Simulation summary

Within r²SCAN+SOC, Cd3SnS2Te2 [P4/mmm] is found to have a density of states within about 0.2 eV of the Fermi level of 0.137 states/eV per atom. Within optB86b-vdW, ordered Ta0.5Nb0.5 [No. 65] is found to have a density of states within about 0.2 eV of the Fermi level of 1.414 states/eV per atom and a mean Fermi velocity of 5.343 10⁵ m/s.